DFT results

Compound & System & Functional & Remark & Change in adsorption energy from the clean surface (positive if weaker) [eV] \\
\hline
Mo(N(CH3)2)4 adsorbed on Mo(321) precovered with 3.0 N(CH3)2 per nm² & 1.67 nm² cell & r2SCAN+rVV10//rev-vdW-DF2 & the same calculation in rev-vdW-DF2 missed its lab check on clean surfaces; an adsorbed state may be short-lived & 2.30 \\
CH3 adsorbed on Ir(211) precovered with 1.6 hfac per nm² & 1.82 nm² cell, hfac: hexafluoroacetylacetonate & RPBE//rev-vdW-DF2 & the same calculation in rev-vdW-DF2 missed its lab check on clean surfaces; the clean surface's cell may differ in width & 0.01 \\
CH$_{3}$ adsorbed on the (0001) surface of ruthenium precovered with 1.3 dmpd per nm² & 1.59 nm² cell, dmpd: 2,4-dimethylpentadienyl & r2SCAN+rVV10//rev-vdW-DF2 & the same calculation in rev-vdW-DF2 missed its lab check on clean surfaces; the clean surface's cell may differ in width & 0.19 \\
Rh(acac)(CO)2 adsorbed on Rh(211) precovered with 7.9 NH per nm² & 1.78 nm² cell, acac: acetylacetonate & rev-vdW-DF2 & this method missed its lab check on clean surfaces; an adsorbed state may be short-lived; it binds differently on the clean surface & 2.29 \\
atomic H adsorbed on Co/Si-terminated CoSi(100) precovered with 3.2 Me-amd per nm² & 1.56 nm² cell, Me-amd: N,N'-dimethylacetamidinate & RPBE//rev-vdW-DF2 & the same calculation in rev-vdW-DF2 missed its lab check on clean surfaces; the layer rearranges into a lower form than its reference; the clean surface's cell may differ in width & -0.06 \\
SiHCl3 adsorbed on Si-terminated NbSi2(10-12) precovered with 16.3 F per nm² & 1.53 nm² cell & r2SCAN+rVV10//rev-vdW-DF2 & the same calculation in rev-vdW-DF2 missed its lab check on clean surfaces; the surface itself rearranges; an adsorbed state may be short-lived; the layer has a lower arrangement that the search missed; may include a further rebuilding of the surface & 0.06 \\
atomic I adsorbed on Ni/Si-terminated NiSi(111) precovered with 1.9 Me-amd per nm² & 1.54 nm² cell, Me-amd: N,N'-dimethylacetamidinate & optB88-vdW//rev-vdW-DF2 & the same calculation in rev-vdW-DF2 missed its lab check on clean surfaces; the layer rearranges into a higher form than its reference, and a lower one may exist; the search may have missed a lower arrangement of the layer; the clean surface's cell may differ in width & -0.04 \\
CH3 adsorbed on Al-terminated θ-CuAl2(001) precovered with 3.8 (Cp) per nm² & 1.83 nm² of surface per periodic cell & rev-vdW-DF2 & this method missed its lab check on clean surfaces; the surface itself rearranges; the search may have missed a lower arrangement of the layer; the clean surface's cell may differ in width & 0.56 \\